r2SCAN ΔSCF on r2SCAN+rVV10 geometries gives a C atom (bonded to H and 2 C, and to N of the surface; C-C 1.55 to 1.57 Å, C-surface N 1.49 Å) of intact adsorbed aniline on β-Si<sub>3</sub>N<sub>4</sub> (0001) surface without adsorbates (coverage 0.67 × 10¹⁴ cm⁻²) (remark: its lab check passed, but had no case like this; the surface is metastable, as it has a lower form) an E<sub>B</sub>(C 1s) (adsorbate-free surface E<sub>vac</sub> = 0, calibrated to one experimental line) of 291.72 eV.
RPBE//r2SCAN+rVV10 gives the reaction Al(CH3)3(g) + H* → Al(CH3)2* + CH4(g) (exchange with a surface group; the molecule's C atom bonds to the surface group's H atom, and the rest of the molecule stays on the surface) at a surface P atom on H-covered In0.5Ga0.5P(001)-2×2 (one H on each dimer, 1.28 nm² cell) (remark: not checked against measurements; one random arrangement of the alloy) an E<sub>ads</sub> before reaction (negative = bound) of -0.13 eV, a reaction energy after desorption of the gaseous product, relative to the separated reactants of -0.53 eV, a pre-desorption reaction energy, from separated reactants to adsorbed products of -0.36 eV and a desorption energy of the gaseous product of -0.17 eV.
r2SCAN+rVV10 gives a free-standing (-111) film of 5 cation layers cut from monoclinic (P21/c) ZrO2 (with 4 × (O replaced by NH) on each face per 44 Å² cell) (remark: not checked against measurements; sensitive to the arrangement of H) a vacuum-level difference ΔE<sub>vac</sub> between the two sides (absolute value) of 0.00 eV and an ionization energy shift with respect to the bare film (referenced to the bulk band edge, average of both faces) of -1.71 eV.
GGA-PBEsol gives Hf<sub>0.5</sub>Zr<sub>0.5</sub>O<sub>2</sub>:Ga (Pca2₁, 6.25% cation-site substitution, 1.56% of O sites vacant for charge balance) (ε<sub>biax</sub> = -2%, (001) film, one Hf<sub>15</sub>Zr<sub>15</sub>Ga<sub>2</sub>O<sub>63</sub> SQS, monodomain, axes: 1 long, 3 along P (P = 0 in fluorite)) (remark: not checked against measurements) a stiffness tensor element c<sub>44</sub> of 72 GPa, a stiffness tensor element c<sub>55</sub> of 76 GPa and a stiffness tensor element c<sub>66</sub> of 120 GPa.
r2SCAN+rVV10 gives Zn and Ti co-doped wurtzite GaN (12.5% and 12.5% of cation sites, respectively) (unstressed, disorder represented by a single Ga<sub>36</sub>Zn<sub>6</sub>Ti<sub>6</sub>N<sub>48</sub> quasirandom cell) (remark: not checked against measurements) a static dielectric constant in the c-plane, strain-clamped of 10.93 and a low-frequency dielectric constant for E ∥ c, clamped cell of 12.86.
RPBE//rev-vdW-DF2 gives the bond scission of adsorbed HN(CH<sub>3</sub>)<sub>2</sub> that gives CH<sub>3</sub>NHCH<sub>2</sub>* and H* on rhodium (111) (remark: not checked against measurements) a reaction energy with each species adsorbed separately of 0.02 eV.
r²SCAN gives Cl on the Al site at the Σ11 (113)[1-10] symmetric tilt grain boundary in L1_2 Al<sub>3</sub>Sc (area per solute atom of 1.11 nm²) (remark: not checked against measurements) a segregation energy at the most stable site, relative to a substitutional site in bulk Al<sub>3</sub>Sc (negative = favorable segregation) of -1.53 eV.
GGA-PBEsol predicts that Cl diffusing interstitially in cubic yttrium sesquioxide (path: the lowest for long-range travel, charge -1) (remark: a rival form or path lies close; not checked against measurements) has a lowest principal value of the migration dipole tensor, P<sub>saddle</sub> − ⟨P<sub>ground</sub>⟩ with the ground state averaged over its orientations (positive when it dilates the lattice) of -1.9 eV, an intermediate principal value of the saddle-point elastic dipole tensor relative to the orientation-averaged ground state (positive = expansive) of 1.1 eV and a highest principal value of the activation elastic dipole tensor (saddle point minus orientation-averaged ground state, positive for expansion) of 7.1 eV.
HSE06 on r2SCAN geometries gives an In atom (bonded to 6 O; 3.94 Å from the defect) at interstitial H (charge -1; as a hydroxyl; nearest metals Ga at 2.4 Å, Zn at 2.7 Å, Ga at 2.8 Å, Zn at 2.8 Å and Zn at 3.0 Å) in a-InGaZnO (In:Ga:Zn = 3:1:1) (remark: such values missed their lab check, which had only other elements; a learned potential made the glass; it may ionize in a larger cell; metals trap two of the electrons, and in HSE06 such forms are almost never as stable as charge +1; includes a lasting rearrangement of the glass) a QCC C_Q for In-115 of 128 MHz.
r2SCAN+rVV10 gives Sc/P co-substituted rutile TiO<sub>2</sub> (1 Sc and 1 P per 8 f.u., each replacing one Ti) (lowest-energy configuration found, relaxed to zero stress, space group Cm) (remark: not checked against measurements) an effective coordination number (ECoN) of P of 4.9, a maximum P displacement from the ideal position of 0.37 Å, an average distance from Sc to its bonded neighbors of 2.075 Å, a shortest Sc–ligand distance of 2.062 Å, an effective coordination number (ECoN) of Sc of 6 and a maximum Sc displacement from the ideal position of 0.07 Å.
RPBE on rescaled r2SCAN geometries predicts that a H interstitial in rhodium monosilicide in Pnma (H<sub>2</sub> partial pressure of 1 bar, provided no compound precipitates) (remark: not checked against measurements) has a common logarithm of the equilibrium H-to-host atom ratio in solid solution at 100 °C of -14.0, a common logarithm of the equilibrium H-to-host atom ratio in solid solution at 400 °C of -9.3 and a common logarithm of the equilibrium H-to-host atom ratio in solid solution at 800 °C of -7.1.
r2SCAN+rVV10 predicts that the removal of one surface atom as GeH2(g) on initially bare Ge(100), with buckled dimers (p(2×2)), after adsorbing 1.6 H per nm² (1.28 nm² cell) (remark: not checked against measurements; an upper bound) has a removal energy at the easiest site found, with any ligands taken from the surface of 5.04 eV.
RPBE//rev-vdW-DF2 predicts that Al(acac)(CH3) adsorbed on Al-terminated θ-CuAl2(001) precovered with 10.9 O per nm² (1.46 nm² cell, acac: acetylacetonate) (remark: the same calculation in rev-vdW-DF2 missed its lab check on clean surfaces; the surface itself rearranges; the layer rearranges into a lower form than its reference; the layer has a lower arrangement that the search missed; may include a further rebuilding of the surface; it binds differently on the clean surface) has an adsorption energy difference from the bare surface (positive if weaker) of -0.30 eV.
LAK on r2SCAN geometries predicts that an O atom (bonded to 2 In, 1 Ga and 1 Zn; 3.53 Å from the defect) at an O vacancy holding one H (charge -1; as H on metal; the missing O was bonded to 2 In and 1 Ga; nearest metals In at 1.4 Å, In at 2.1 Å, Ga at 2.7 Å, Ga at 3.2 Å and Zn at 3.2 Å) in low-density amorphous InGaZnO<sub>4</sub> (5.53 g/cm³) (remark: such values missed their lab check; a learned potential made the glass; it may ionize in a larger cell; metals trap two of the electrons, and in HSE06 such forms are almost never as stable as charge +1) has a ¹⁷O quadrupolar coupling constant C_Q of -2.81 MHz.
HISS predicts that an O vacancy in amorphous In-Ga-Zn oxide (In:Ga:Zn = 3:1:2) (168-atom sample no. 4, Fermi level at the conduction band minimum, against ½O2) (remark: a learned potential made the glass; not checked against measurements; corrected for the glass's own relaxation) has a formation energy of the most stable site plus percolation barrier for migration, charge +2 of 4.04 eV.
ωB97M(2)//PBE0-D3(BJ) gives the gas-phase reaction [Sn(OiPr)4]2 → 2 Sn(OiPr)4 (remark: not checked against measurements) an enthalpy of dissociation at 298 K of 142.3 kJ mol⁻¹.
rev-vdW-DF2 predicts that AlH(N(CH3)2)2 adsorbed on Al/Ni-terminated NiAl(110) has a smallest bond length between Al of the adsorbate and Ni of the surface of 2.38 Å, a shortest adsorbate-surface Al-Al bond length of 2.67 Å, a smallest bond length between N of the adsorbate and Al of the surface of 2.23 Å, a smallest bond length between H of the adsorbate and Ni of the surface of 1.56 Å, a d(Al–N) in the adsorbate of 1.90 Å and a maximum C–N bond distance in the adsorbate of 1.48 Å.
DD-r2SCAN gives a H interstitial complexed with Al on a lattice site in cubic diamond (carbon) (ground-state configuration in each charge state) (remark: the pair may not be bound) a ΔV<sub>rel</sub> (q = -2, E<sub>F</sub> = E<sub>V</sub>) of 15.7 Å3, a defect relaxation volume in charge state -2 at E<sub>F</sub> = E<sub>CBM</sub> of 14.0 Å3, a minimum dE_f/dε over defect orientations for biaxial tensile strain in the (001) plane, q = -2, E<sub>F</sub> at the VBM of -890 meV/%, a maximum dE_f/dε over defect orientations for biaxial tensile strain in the (001) plane, q = -2, E<sub>F</sub> at the VBM of -689 meV/%, a dE_f/dε for uniaxial stress ∥ [110] (ε > 0 in tension, q = -2, E<sub>F</sub> = E<sub>VBM</sub>, min. over orientations) of -584 meV/% and a maximum strain derivative of the defect formation energy over orientations, uniaxial tension along [110], charge state -2, Fermi level at the VBM of -286 meV/%.
r2SCAN ΔSCF on HSE06 geometries gives a Ga atom (bonded to 4 O at 1.78 to 1.86 Å; 0.6 Å into the β-Ga2O3 from the interface) in a stack of a-SiO<sub>2</sub>/β-Ga<sub>2</sub>O<sub>3</sub>(010) (remark: atoms' shifts narrowly missed their lab check; one small model of the interface) an E<sub>B</sub>(Ga 2p) − mean E<sub>B</sub>(Ga 2p, β-Ga<sub>2</sub>O<sub>3</sub> interior) of -0.05 eV.
r2SCAN+rVV10//rev-vdW-DF2 predicts that the reaction Ru(cymene)(chd)(g) + (CH3)3CNH2(g) → Ru(s) + C6H6(g) + 13/2 C2H4(g) + HCN(g) (chd: 1,3-cyclohexadiene, cymene: p-cymene) (remark: this method missed its lab check, putting depositions too far uphill) has a ΔE<sub>rxn</sub> (electronic) of 7.06 eV, a Gibbs free energy of reaction at 200 °C and 1 bar partial pressure of each gas of 1.28 eV, a Gibbs free energy of reaction at 300 °C and 1 bar partial pressure of each gas of 0.20 eV and a Gibbs free energy of reaction at 400 °C and 1 bar partial pressure of each gas of -0.86 eV.
HSE06+rVV10 on r2SCAN+rVV10 geometries gives Ta (single atom) / free-standing pristine 1L InSe (remark: the same calculation in r2SCAN+rVV10 missed its lab check; the atom pulls one of the sheet's from its place; a lower state that displaces an atom of the sheet isn't counted) an E<sub>bind</sub> at the most favourable binding site, free-atom reference, positive when bound of 4.34 eV.
harmonic transition-state theory on r2SCAN+rVV10//rev-vdW-DF2 predicts that the loss of one H atom from adsorbed AlH<sub>2</sub> to the Al/Ir-terminated IrAl(110) surface, leaving AlH* and H* (remark: the same calculation in rev-vdW-DF2 missed its lab check on barriers; a bond is so stretched that an adsorbate may be little more than its pieces) has a log10(k<sub>f</sub>/s⁻¹) at 200 °C of 11.7, a log10(k<sub>f</sub>/s⁻¹) at 300 °C of 12.0 and a log10(k<sub>f</sub>/s⁻¹) at 400 °C of 12.2.
ωB97M-V//r2SCAN+rVV10 predicts that adsorption structure of HI on bare, non-hydroxylated α-Al<sub>2</sub>O<sub>3</sub>(0001) (coverage 0.73 per nm², reacted: split into I (on Al) and H (on O), 1 I-H bond opened) (remark: not checked against measurements; other products may be lower) has a reactive adsorption energy from the gas (negative if exothermic) of -2.12 eV.
PBE0-D3(BJ)//ωB97X-D3(BJ) predicts that gaseous [Al(NMe2)3]2 (name: tris(dimethylamido)aluminium dimer) (remark: not checked against measurements) has an AIE (cation rearranges) of 6.53 eV.
r²SCAN predicts that Ca and Ti co-doped wurtzite GaN (16.7% and 16.7% of cation sites, respectively) ((0001) film, biaxial strain ε = -2%, one quasi-random cation arrangement in a Ga<sub>32</sub>Ca<sub>8</sub>Ti<sub>8</sub>N<sub>48</sub> cell) (remark: the same calculation in r2SCAN+rVV10 missed its lab check) has an ε<sub>∞</sub> perpendicular to c of 5.94 and an out-of-plane optical dielectric constant (parallel to c) of 6.17.
vdW-DF2 predicts that atomic N adsorbed on bare θ-TaN(0001), ending in Ta (coverage of 1.12 × 10¹⁴ cm⁻²) (remark: the same calculation in r2SCAN+rVV10 missed its lab check; the surface is metastable, as it has a lower form) has an adsorption energy E<sub>ads</sub> (negative = exothermic) of -7.60 eV and an adsorption energy E<sub>ads</sub>, with ½ E(N<sub>2</sub>) as the adsorbate reference of -2.49 eV.
ωB97X-D3(BJ) predicts that the gas-phase ligand exchange Ta(CH3)3Cl2 + BH3 → TaH(CH3)3Cl + BH2Cl has a r_Ta–H (new bond in product 1) of 1.75 Å, a Ta-H Mayer BO (bond formed, product 1) of 0.96 and a Hirshfeld charge q(Ta) in the first product of 0.65 e.
r2SCAN+rVV10 on rescaled r2SCAN geometries gives the bound C–vacancy pair, with the vacancy on the Si site, in dinickel silicide in Pnma (carbon with 6 Ni in its first coordination shell) (remark: not checked against measurements) an interstitial C–vacancy binding energy without zero-point correction (positive = attractive) of 1.51 eV and a zero-point-corrected vacancy binding energy E<sub>bind</sub> of interstitial C (ZPE from r2SCAN, positive when binding is favorable) of 1.55 eV.
LAK on r2SCAN geometries predicts that an O atom (bonded to 4 Zn; 3.96 Å from the defect) at an O vacancy (charge 0; the missing O was bonded to 1 In and 3 Zn; nearest metals Zn at 1.6 Å, Zn at 1.8 Å, In at 1.9 Å, Zn at 3.1 Å and Zn at 3.2 Å) in amorphous In-Zn oxide (In:Zn = 1:3) (remark: such values missed their lab check; a learned potential made the glass; it may ionize in a larger cell) has a ¹⁷O quadrupolar coupling constant C_Q of 2.00 MHz.
r²SCAN predicts that S at the Σ5 (310)[001] symmetric tilt grain boundary in fcc Ag (one solute atom per 1.07 nm²) (remark: this method missed its lab check) has an E<sub>seg</sub>,min (from a bulk Ag substitutional site, negative if bound) of -0.56 eV.
ωB97M-V/C-PCM//B3LYP-D4 gives the wet-etch step in which H<sub>3</sub>PO<sub>4</sub> in water breaks the Si-N bond of the SiCN cluster model Si(CH<sub>3</sub>)(NH<sub>2</sub>)<sub>2</sub>-NHSiH<sub>3</sub> (associative pathway, 3 additional explicit waters, etchant concentration 1 mol/L) (remark: this method missed its lab check; the change with temperature is unreliable; probably overstates the barrier, as another protonated group would leave first; ωB97M-V's Si-N barriers are far below those from measured etch rates) a per-bond log10 TST rate (rate in s⁻¹) for 1 M etchant at T = 80 °C of 1.7 and a per-bond log10 TST rate (rate in s⁻¹) for 1 M etchant at T = 160 °C of 3.5.
HSE predicts that Y substituting for Ga in hexagonal gallium mononitride (ground-state configuration in each charge state) (remark: not checked against measurements) has a lowest eigenvalue of the elastic dipole tensor in charge state 0 (positive for lattice expansion) of 11.1 eV, an intermediate principal elastic dipole component, charge 0 (sign convention: positive = expansive) of 15.4 eV and a maximum eigenvalue of the elastic dipole tensor P<sub>ij</sub> for q = 0 (positive = expansive) of 15.4 eV.